First-principles data

Crystal; Symmetry; System; Method; Remark; Result; lab value
Ni5SbGe2S8; P1; close pair; DFT (r2SCAN); -; shortest distance between the two Sb atoms 4.421 Å; -
Y2Ta2C3; C2/m; (001) surface, 16.3 Å film; r²SCAN+D3(BJ); doubtful: it includes the strain energy of another functional's geometry; surface energy 2.2 J/m2; -
Co5NiCu2 intermetallic; Pmm2; neutral vacancy on the Co sublattice (V_Co) (next to 8 Co and 4 Cu), 32-atom cell; DFT (PBEsol); -; "density of states within about 0.4 eV of the Fermi level 1.099 states/eV per atom; spin polarisation near the Fermi level -65.87 %; net spin moment of the cell 32.92 μB; largest spin moment on one atom 1.677 μB"; -
CsVSe2; C2/c; -; DFT (r2SCAN); -; "lattice constant a 7.797 Å; lattice constant b 12.90 Å; lattice constant c 6.040 Å; density 4.055 g/cm³; mean distance to the nearest neighbour 2.748 Å; β of the conventional cell 112.8 °"; -
LiFeHf2O6 (lithium iron hafnium oxide); R3; -; DFT (PBEsol); doubtful; mean electron effective mass 3.77 m_e; -
Ag7Al intermetallic; Fm-3m; neutral vacancy on the Al sublattice (V_Al), 32-atom cell; TM; -; density of states within about 0.4 eV of the Fermi level 0.276 states/eV per atom; -
PdAl2 intermetallic; Fm-3m; Li-for-Pd substitution (Li_Pd), 1 in 8; DFT (r2SCAN); -; substitution energy 2.7 eV; -
Sr2Ga3 intermetallic; C2/c; Ge-for-Ga substitution (Ge_Ga) (site 3 of 3), 1 in 18; hybrid DFT (HSE06); doubtful: it includes the strain energy of another functional's geometry; substitution energy -0.6 eV; -
AlB2-type CrB2; -; Zr-for-Cr substitution (Zr_Cr), 1 in 8; hybrid DFT (HSE06); -; "density of states within about 0.4 eV of the Fermi level 0.168 states/eV per atom; spin polarisation near the Fermi level 18.12 %; net spin moment of the cell 16.15 μB; largest spin moment on one atom 2.520 μB"; -
Ca3AsP2; P-62m; neutral vacancy on the P sublattice (V_P), 36-atom cell; DFT (PBEsol); -; "net spin moment of the cell 1 μB; largest spin moment on one atom 0.042 μB"; -
MgFe3C (magnesium iron carbide); R-3m; -; DFT (PBEsol); -; "density of states within about 0.4 eV of the Fermi level 0.845 states/eV per atom; spin polarisation near the Fermi level -50.43 %; largest spin moment on one atom 1.380 μB"; -
HfS2 (hafnium sulfide); R-3m; two-dimensional structure, 1 layer; HSE12; -; mean electron effective mass 0.42 m_e; -
ScSeS; P-1; (010) surface, 9.6 Å film; DFT (r2SCAN); -; surface energy 0.3 J/m2; -
Fe5AlSi4 (iron aluminum silicide); P4/mmm; (101) face, 8.1 Å film; DFT (PBEsol); -; calculated band gap 0.0 eV; -
Ca3N2 (calcium nitride); C2/m; (100) face, 4.9 Å film; HSE12s; -; calculated smallest direct gap 0.836 eV; bulk Ca3N2 (α, anti-bixbyite, Ia-3): band gap = 1.55 eV
Sc6Ru3Ir2 intermetallic; Immm; -; WC; doubtful: it includes the strain energy of another functional's geometry; energy of mixing from Sc6Ir5 and Sc6Ru5 in the Immm structure 2.404 meV/atom; -
Rb2NiCl5 (rubidium nickel chloride); I4mm; (100) face, 17.6 Å film; hybrid DFT (HSE06); -; net magnetic moment 0.1 μB/atom; -
ScSb5Se3Te6; Cm; two-dimensional structure, 1 layer; HSE06+D3; doubtful; electron affinity 4.2 eV; -
Ti5Pd; Cmmm; -; hybrid DFT (HSE06); -; density of states within about 0.4 eV of the Fermi level 0.859 states/eV per atom; -
anti-bixbyite Mg3N2; -; Na-for-Mg substitution (Na_Mg), 1 in 24; r²SCAN+rVV10; -; "calculated widest gap near the Fermi level 1.894 eV; calculated gap between filled and empty levels 0.032 eV"; undoped Mg3N2 (anti-bixbyite, Ia-3): band gap = 2.8 eV
Rb2ThSnS4 (rubidium thorium tin sulfide); P2/m; Na-for-Rb substitution (Na_Rb) (site 2 of 2), 1 in 8; DFT (r2SCAN); -; "lattice constant a 7.389 Å; lattice constant b 4.240 Å; lattice constant c 7.946 Å; change in volume per atom -0.631 %"; -
BaSrAgBi intermetallic; F-43m; (110) face, 8.6 Å film; r²SCAN+SOC; -; ionization energy 2.9 eV; -
Mg2SeS5; C2/c; -; revTPSS; -; density of states within about 0.4 eV of the Fermi level 0.378 states/eV per atom; -
MgTiZn; P4/nmm; (001) surface, 10.3 Å film; DFT (r2SCAN); -; density of states within about 0.2 eV of the Fermi level 0.456 states/eV per atom; -
Sn3CuO4 (tin copper oxide); -; P-for-O substitution (P_O) (next to 4 Sn) in a sheet, 1 in 16; r²SCAN+rVV10; doubtful: it includes the strain energy of another functional's geometry; substitution energy 5.5 eV; -
HfNi4Al3 intermetallic; R-3m; Zn-for-Al substitution (Zn_Al) (8-fold site), 1 in 12; hybrid DFT (HSE06); -; density of states within about 0.4 eV of the Fermi level 0.375 states/eV per atom; -
Pt2Ge (platinum germanide); P31m; Ni-for-Pt substitution (Ni_Pt) (11-fold site), 1 in 18; DFT (PBEsol); -; substitution energy 0.2 eV; -
Cd4ZnSeTe4; I-4m2; neutral Cd-on-Te antisite (next to 2 Cd and 2 Zn), 30-atom cell; DFT (PBEsol); doubtful; calculated widest gap near the Fermi level 0.291 eV; -
CaZn4Al2 intermetallic; I4/mmm; -; mBEEF; -; density of states within about 0.4 eV of the Fermi level 0.379 states/eV per atom; -
K2CuNbSe4 (potassium copper niobium selenide); Fddd; (010) face, 10.0 Å film; HISS; -; calculated band gap 2.1 eV; -
BaPtAl2; Cmcm; (001) surface, 14.6 Å film; DFT (r2SCAN); -; surface energy 1.0 J/m2; -
HgCd2S2Te; Imm2; (100) face, 12.9 Å film; DFT (LDA); -; ionization energy 5.6 eV; -